Calculated properties

AlGaN (Al content 62.5%)/InAlN (In content 31.25%) interface, (0001) orientation, at the in-plane lattice constant of GaN
functional: HSE06 + spin-orbit coupling
Ec(In₀.₃₁₂₅Al₀.₆₈₇₅N) - Ec(Al₀.₆₂₅Ga₀.₃₇₅N): -0.978 eV
calculated band gap of Al₀.₆₂₅Ga₀.₃₇₅N: 4.31 eV
calculated band gap of In₀.₃₁₂₅Al₀.₆₈₇₅N: 2.91 eV

In₀.₅₆₂₅Al₀.₄₃₇₅As₀.₁₂₅P₀.₈₇₅/InGaP (In content 93.75%) interface, (001) orientation, at the in-plane lattice constant of InP
functional: HSE06 + spin-orbit coupling
Ec(In₀.₉₃₇₅Ga₀.₀₆₂₅P) - Ec(In₀.₅₆₂₅Al₀.₄₃₇₅As₀.₁₂₅P₀.₈₇₅): -0.424 eV
Ev(In₀.₅₆₂₅Al₀.₄₃₇₅As₀.₁₂₅P₀.₈₇₅) - Ev(In₀.₉₃₇₅Ga₀.₀₆₂₅P): -0.0380 eV
calculated band gap of In₀.₅₆₂₅Al₀.₄₃₇₅As₀.₁₂₅P₀.₈₇₅: 1.83 eV
calculated band gap of In₀.₉₃₇₅Ga₀.₀₆₂₅P: 1.36 eV

Al0.625Ga0.375As0.5P0.5/AlP on GaP(110)
functional: HSE06 + spin-orbit coupling
Ec(AlP) - Ec(Al₀.₆₂₅Ga₀.₃₇₅As₀.₅P₀.₅): -0.182 eV
Ev(Al₀.₆₂₅Ga₀.₃₇₅As₀.₅P₀.₅) - Ev(AlP): 0.652 eV
calculated band gap of Al₀.₆₂₅Ga₀.₃₇₅As₀.₅P₀.₅: 1.72 eV
calculated band gap of AlP: 2.19 eV

InP/In₀.₅₆₂₅Al₀.₄₃₇₅As₀.₉₃₇₅P₀.₀₆₂₅ interface, (001) orientation, at the in-plane lattice constant of InP
functional: HSE06 + spin-orbit coupling
Ec(In₀.₅₆₂₅Al₀.₄₃₇₅As₀.₉₃₇₅P₀.₀₆₂₅) - Ec(InP): 0.158 eV
Ev(InP) - Ev(In₀.₅₆₂₅Al₀.₄₃₇₅As₀.₉₃₇₅P₀.₀₆₂₅): -0.201 eV
calculated band gap of InP: 1.38 eV
calculated band gap of In₀.₅₆₂₅Al₀.₄₃₇₅As₀.₉₃₇₅P₀.₀₆₂₅: 1.34 eV

AlGaN (Al content 75%)/InAlN (In content 18.75%) interface, (0001) orientation, at the in-plane lattice constant of Al₀.₅Ga₀.₅N
functional: HSE06 + spin-orbit coupling
Ec(In₀.₁₈₇₅Al₀.₈₁₂₅N) - Ec(Al₀.₇₅Ga₀.₂₅N): -0.703 eV
calculated band gap of Al₀.₇₅Ga₀.₂₅N: 4.79 eV

MgS/ZnSe interface, (110) orientation, at the in-plane lattice constant of GaAs
functional: HSE06 + spin-orbit coupling
Ec(ZnSe) - Ec(MgS): -0.597 eV
Ev(MgS) - Ev(ZnSe): -1.62 eV
calculated band gap of MgS: 4.53 eV
calculated band gap of ZnSe: 2.32 eV

AlAsP (P content 56.25%)/InGaP (In content 37.5%) interface, (001) orientation, at the in-plane lattice constant of In₀.₁₈₇₅Ga₀.₈₁₂₅As
functional: HSE06 + spin-orbit coupling
Ec(In₀.₃₇₅Ga₀.₆₂₅P) - Ec(AlAs₀.₄₃₇₅P₀.₅₆₂₅): 0.290 eV
Ev(AlAs₀.₄₃₇₅P₀.₅₆₂₅) - Ev(In₀.₃₇₅Ga₀.₆₂₅P): -0.303 eV
calculated band gap of AlAs₀.₄₃₇₅P₀.₅₆₂₅: 1.76 eV
calculated band gap of In₀.₃₇₅Ga₀.₆₂₅P: 1.74 eV

ZnCdTe (Zn content 12.5%)/CdMgTe (Cd content 93.75%) interface, (001) orientation, at the in-plane lattice constant of Zn₀.₂₅Cd₀.₇₅Te
functional: HSE06 + spin-orbit coupling
Ec(Cd₀.₉₃₇₅Mg₀.₀₆₂₅Te) - Ec(Zn₀.₁₂₅Cd₀.₈₇₅Te): 0.0163 eV
Ev(Zn₀.₁₂₅Cd₀.₈₇₅Te) - Ev(Cd₀.₉₃₇₅Mg₀.₀₆₂₅Te): 0.0285 eV
calculated band gap of Zn₀.₁₂₅Cd₀.₈₇₅Te: 1.30 eV
calculated band gap of Cd₀.₉₃₇₅Mg₀.₀₆₂₅Te: 1.35 eV

AlGaAs (Al content 12.5%)/In₀.₃₇₅Ga₀.₆₂₅As₀.₄₃₇₅P₀.₅₆₂₅ interface, (001) orientation, at the in-plane lattice constant of GaAs
functional: HSE06 + spin-orbit coupling
Ec(In₀.₃₇₅Ga₀.₆₂₅As₀.₄₃₇₅P₀.₅₆₂₅) - Ec(Al₀.₁₂₅Ga₀.₈₇₅As): -0.0763 eV
Ev(Al₀.₁₂₅Ga₀.₈₇₅As) - Ev(In₀.₃₇₅Ga₀.₆₂₅As₀.₄₃₇₅P₀.₅₆₂₅): 0.113 eV
calculated band gap of Al₀.₁₂₅Ga₀.₈₇₅As: 1.44 eV
calculated band gap of In₀.₃₇₅Ga₀.₆₂₅As₀.₄₃₇₅P₀.₅₆₂₅: 1.48 eV

PbZrO₃/PbSnO₃ interface, (001) orientation, at the in-plane lattice constant of SrZrO₃
functional: a dielectric-dependent hybrid + spin-orbit coupling
remark: this method failed a lab check: barrier for electrons
Ec(PbSnO₃) - Ec(PbZrO₃): -0.922 eV

GaAs/InGaAs (In content 87.5%) interface, (001) orientation, at the in-plane lattice constant of In₀.₃₇₅Al₀.₆₂₅As
functional: HSE06 + spin-orbit coupling
Ec(In₀.₈₇₅Ga₀.₁₂₅As) - Ec(GaAs): -0.434 eV
Ev(GaAs) - Ev(In₀.₈₇₅Ga₀.₁₂₅As): -0.0460 eV
calculated band gap of GaAs: 0.856 eV
calculated band gap of In₀.₈₇₅Ga₀.₁₂₅As: 0.376 eV

Al0.375Ga0.625As0.375P0.625/In0.0625Al0.9375As0.125P0.875 on GaAs(001)
functional: HSE06 + spin-orbit coupling
Ec(In₀.₀₆₂₅Al₀.₉₃₇₅As₀.₁₂₅P₀.₈₇₅) - Ec(Al₀.₃₇₅Ga₀.₆₂₅As₀.₃₇₅P₀.₆₂₅): -0.336 eV
Ev(Al₀.₃₇₅Ga₀.₆₂₅As₀.₃₇₅P₀.₆₂₅) - Ev(In₀.₀₆₂₅Al₀.₉₃₇₅As₀.₁₂₅P₀.₈₇₅): 0.430 eV
calculated band gap of Al₀.₃₇₅Ga₀.₆₂₅As₀.₃₇₅P₀.₆₂₅: 1.82 eV
calculated band gap of In₀.₀₆₂₅Al₀.₉₃₇₅As₀.₁₂₅P₀.₈₇₅: 1.92 eV

In₀.₂₅Al₀.₄₃₇₅Ga₀.₃₁₂₅N/In₀.₀₆₂₅Al₀.₁₂₅Ga₀.₈₁₂₅N interface, (0001) orientation, at the in-plane lattice constant of Al₀.₁₈₇₅Ga₀.₈₁₂₅N
functional: HSE06 + spin-orbit coupling
Ec(In₀.₀₆₂₅Al₀.₁₂₅Ga₀.₈₁₂₅N) - Ec(In₀.₂₅Al₀.₄₃₇₅Ga₀.₃₁₂₅N): 0.207 eV

Al0.5Ga0.5Sb/GaSb on GaSb(110)
functional: HSE06 + spin-orbit coupling
Ec(GaSb) - Ec(Al₀.₅Ga₀.₅Sb): -0.352 eV
Ev(Al₀.₅Ga₀.₅Sb) - Ev(GaSb): -0.207 eV
calculated band gap of Al₀.₅Ga₀.₅Sb: 1.15 eV
calculated band gap of GaSb: 0.593 eV

CdS/HgZnSe (Hg content 50%) interface, (001) orientation, at the in-plane lattice constant of InP
functional: HSE06 + spin-orbit coupling
Ec(Hg₀.₅Zn₀.₅Se) - Ec(CdS): -0.437 eV
Ev(CdS) - Ev(Hg₀.₅Zn₀.₅Se): -0.810 eV
calculated band gap of CdS: 2.09 eV
calculated band gap of Hg₀.₅Zn₀.₅Se: 0.845 eV

In0.5625Al0.375Ga0.0625P/In0.125Al0.875As0.75P0.25 on Al0.5625Ga0.4375As(001)
functional: HSE06 + spin-orbit coupling
Ec(In₀.₁₂₅Al₀.₈₇₅As₀.₇₅P₀.₂₅) - Ec(In₀.₅₆₂₅Al₀.₃₇₅Ga₀.₀₆₂₅P): -0.145 eV
Ev(In₀.₅₆₂₅Al₀.₃₇₅Ga₀.₀₆₂₅P) - Ev(In₀.₁₂₅Al₀.₈₇₅As₀.₇₅P₀.₂₅): -0.117 eV
calculated band gap of In₀.₅₆₂₅Al₀.₃₇₅Ga₀.₀₆₂₅P: 2.23 eV
calculated band gap of In₀.₁₂₅Al₀.₈₇₅As₀.₇₅P₀.₂₅: 1.96 eV

SiGe (Ge content 75%)/GeSn (Sn content 3.125%) interface, (001) orientation, at the in-plane lattice constant of Si₀.₂₅Ge₀.₇₅
functional: HSE06 + spin-orbit coupling
Ec(Ge₀.₉₆₈₇₅Sn₀.₀₃₁₂₅) - Ec(Si₀.₂₅Ge₀.₇₅): -0.0103 eV
Ev(Si₀.₂₅Ge₀.₇₅) - Ev(Ge₀.₉₆₈₇₅Sn₀.₀₃₁₂₅): -0.323 eV
calculated band gap of Si₀.₂₅Ge₀.₇₅: 0.925 eV
calculated band gap of Ge₀.₉₆₈₇₅Sn₀.₀₃₁₂₅: 0.591 eV

BaSnO₃/Ba₀.₅Pb₀.₅SnO₃ interface, (001) orientation, at the in-plane lattice constant of BaSnO₃
functional: a dielectric-dependent hybrid + spin-orbit coupling
remark: this method failed a lab check: barrier for electrons
Ec(Ba₀.₅Pb₀.₅SnO₃) - Ec(BaSnO₃): 0.283 eV

ZnCdSe (Zn content 6.25%)/Hg₀.₃₇₅Zn₀.₁₈₇₅Cd₀.₃₁₂₅Mg₀.₁₂₅Se interface, (001) orientation, at the in-plane lattice constant of InP
functional: HSE06 + spin-orbit coupling
Ec(Hg₀.₃₇₅Zn₀.₁₈₇₅Cd₀.₃₁₂₅Mg₀.₁₂₅Se) - Ec(Zn₀.₀₆₂₅Cd₀.₉₃₇₅Se): -0.234 eV
Ev(Zn₀.₀₆₂₅Cd₀.₉₃₇₅Se) - Ev(Hg₀.₃₇₅Zn₀.₁₈₇₅Cd₀.₃₁₂₅Mg₀.₁₂₅Se): -0.138 eV
calculated band gap of Zn₀.₀₆₂₅Cd₀.₉₃₇₅Se: 1.36 eV
calculated band gap of Hg₀.₃₇₅Zn₀.₁₈₇₅Cd₀.₃₁₂₅Mg₀.₁₂₅Se: 0.983 eV

AlGaN (Al content 18.75%)/AlN interface, (0001) orientation, at the in-plane lattice constant of AlN
functional: HSE06 + spin-orbit coupling
Ec(AlN) - Ec(Al₀.₁₈₇₅Ga₀.₈₁₂₅N): 1.22 eV
calculated band gap of Al₀.₁₈₇₅Ga₀.₈₁₂₅N: 3.69 eV
calculated band gap of AlN: 5.64 eV

GaAs/AlAs interface, (110) orientation, at the in-plane lattice constant of GaAs₀.₂₅P₀.₇₅
functional: HSE06 + spin-orbit coupling
Ec(AlAs) - Ec(GaAs): -0.433 eV
Ev(GaAs) - Ev(AlAs): 0.573 eV
calculated band gap of GaAs: 1.36 eV
calculated band gap of AlAs: 1.50 eV
lab value: the interface of GaAs with AlAs: conduction band offset 0.29 eV (AlAs's edge is the higher, 300 K), valence band offset 0.44 eV (in size, photoemission)

β-Al0.75In0.25GaO3/β-Al1.5In0.25Ga0.25O3 on β-Al1.25Ga0.75O3(010)
functional: a dielectric-dependent hybrid + spin-orbit coupling
Ec(β-Al₁.₅In₀.₂₅Ga₀.₂₅O₃) - Ec(β-Al₀.₇₅In₀.₂₅GaO₃): 0.505 eV
calculated band gap of β-Al₀.₇₅In₀.₂₅GaO₃: 5.68 eV
calculated band gap of β-Al₁.₅In₀.₂₅Ga₀.₂₅O₃: 6.44 eV

β-Al0.25In0.5Ga1.25O3/β-In0.25Ga1.75O3 on β-In0.25Ga1.75O3(001)
functional: a dielectric-dependent hybrid + spin-orbit coupling
Ec(β-In₀.₂₅Ga₁.₇₅O₃) - Ec(β-Al₀.₂₅In₀.₅Ga₁.₂₅O₃): -0.0272 eV
calculated band gap of β-Al₀.₂₅In₀.₅Ga₁.₂₅O₃: 4.63 eV
calculated band gap of β-In₀.₂₅Ga₁.₇₅O₃: 4.74 eV

In0.0625Ga0.9375Sb/AlAs0.25Sb0.75 on AlAs0.25Sb0.75(001)
functional: HSE06 + spin-orbit coupling
Ec(AlAs₀.₂₅Sb₀.₇₅) - Ec(In₀.₀₆₂₅Ga₀.₉₃₇₅Sb): 0.266 eV
Ev(In₀.₀₆₂₅Ga₀.₉₃₇₅Sb) - Ev(AlAs₀.₂₅Sb₀.₇₅): 0.660 eV
calculated band gap of In₀.₀₆₂₅Ga₀.₉₃₇₅Sb: 0.547 eV
calculated band gap of AlAs₀.₂₅Sb₀.₇₅: 1.47 eV

In0.4375Ga0.5625As0.25P0.75/In0.375Al0.5625Ga0.0625As on In0.25Al0.75As(001)
functional: HSE06 + spin-orbit coupling
Ec(In₀.₃₇₅Al₀.₅₆₂₅Ga₀.₀₆₂₅As) - Ec(In₀.₄₃₇₅Ga₀.₅₆₂₅As₀.₂₅P₀.₇₅): 0.207 eV
Ev(In₀.₄₃₇₅Ga₀.₅₆₂₅As₀.₂₅P₀.₇₅) - Ev(In₀.₃₇₅Al₀.₅₆₂₅Ga₀.₀₆₂₅As): -0.0198 eV
calculated band gap of In₀.₄₃₇₅Ga₀.₅₆₂₅As₀.₂₅P₀.₇₅: 1.44 eV
calculated band gap of In₀.₃₇₅Al₀.₅₆₂₅Ga₀.₀₆₂₅As: 1.63 eV

ZnCdSe (Zn content 18.75%)/Zn₀.₁₂₅Cd₀.₄₃₇₅Mg₀.₄₃₇₅Se interface, (001) orientation, at the in-plane lattice constant of InP
functional: HSE06 + spin-orbit coupling
Ec(Zn₀.₁₂₅Cd₀.₄₃₇₅Mg₀.₄₃₇₅Se) - Ec(Zn₀.₁₈₇₅Cd₀.₈₁₂₅Se): 0.494 eV
Ev(Zn₀.₁₈₇₅Cd₀.₈₁₂₅Se) - Ev(Zn₀.₁₂₅Cd₀.₄₃₇₅Mg₀.₄₃₇₅Se): 0.343 eV
calculated band gap of Zn₀.₁₈₇₅Cd₀.₈₁₂₅Se: 1.46 eV
calculated band gap of Zn₀.₁₂₅Cd₀.₄₃₇₅Mg₀.₄₃₇₅Se: 2.29 eV

SiGe (Ge content 34.375%)/SiGe (Ge content 9.375%) interface, (001) orientation, at the in-plane lattice constant of Si
functional: HSE06 + spin-orbit coupling
Ec(Si₀.₉₀₆₂₅Ge₀.₀₉₃₇₅) - Ec(Si₀.₆₅₆₂₅Ge₀.₃₄₃₇₅): -0.0876 eV
Ev(Si₀.₆₅₆₂₅Ge₀.₃₄₃₇₅) - Ev(Si₀.₉₀₆₂₅Ge₀.₀₉₃₇₅): 0.258 eV
calculated band gap of Si₀.₆₅₆₂₅Ge₀.₃₄₃₇₅: 0.875 eV
calculated band gap of Si₀.₉₀₆₂₅Ge₀.₀₉₃₇₅: 1.05 eV

InGaAs (In content 75%)/InGaAs (In content 25%) interface, (001) orientation, at the in-plane lattice constant of InP
functional: HSE06 + spin-orbit coupling
Ec(In₀.₂₅Ga₀.₇₅As) - Ec(In₀.₇₅Ga₀.₂₅As): 0.182 eV
Ev(In₀.₇₅Ga₀.₂₅As) - Ev(In₀.₂₅Ga₀.₇₅As): -0.0220 eV
calculated band gap of In₀.₇₅Ga₀.₂₅As: 0.448 eV
calculated band gap of In₀.₂₅Ga₀.₇₅As: 0.609 eV

SiGe (Ge content 84.375%)/Ge interface, (001) orientation, at the in-plane lattice constant of Si₀.₁₅₆₂₅Ge₀.₈₄₃₇₅
functional: HSE06 + spin-orbit coupling
Ec(Ge) - Ec(Si₀.₁₅₆₂₅Ge₀.₈₄₃₇₅): -0.0326 eV
Ev(Si₀.₁₅₆₂₅Ge₀.₈₄₃₇₅) - Ev(Ge): -0.161 eV
calculated band gap of Si₀.₁₅₆₂₅Ge₀.₈₄₃₇₅: 0.903 eV
calculated band gap of Ge: 0.710 eV

GaSb/In₀.₈₁₂₅Al₀.₀₆₂₅Ga₀.₁₂₅As interface, (001) orientation, at the in-plane lattice constant of GaSb
functional: HSE06 + spin-orbit coupling
Ec(In₀.₈₁₂₅Al₀.₀₆₂₅Ga₀.₁₂₅As) - Ec(GaSb): -0.811 eV
Ev(GaSb) - Ev(In₀.₈₁₂₅Al₀.₀₆₂₅Ga₀.₁₂₅As): 0.540 eV
calculated band gap of GaSb: 0.589 eV
calculated band gap of In₀.₈₁₂₅Al₀.₀₆₂₅Ga₀.₁₂₅As: 0.319 eV

GaP/AlP interface, (001) orientation, at the in-plane lattice constant of GaAs₀.₈₁₂₅P₀.₁₈₇₅
functional: HSE06 + spin-orbit coupling
Ec(AlP) - Ec(GaP): -0.372 eV
Ev(GaP) - Ev(AlP): 0.617 eV
calculated band gap of GaP: 1.72 eV
calculated band gap of AlP: 1.96 eV
lab value: the interface of AlP with GaP (zincblende): valence band offset 0.55 eV (GaP's edge is the higher)

InP/In₀.₈₇₅Al₀.₁₂₅As₀.₁₂₅P₀.₈₇₅ interface, (001) orientation, at the in-plane lattice constant of InP
functional: HSE06 + spin-orbit coupling
Ec(In₀.₈₇₅Al₀.₁₂₅As₀.₁₂₅P₀.₈₇₅) - Ec(InP): 0.107 eV
Ev(InP) - Ev(In₀.₈₇₅Al₀.₁₂₅As₀.₁₂₅P₀.₈₇₅): -0.0311 eV
calculated band gap of InP: 1.38 eV
calculated band gap of In₀.₈₇₅Al₀.₁₂₅As₀.₁₂₅P₀.₈₇₅: 1.46 eV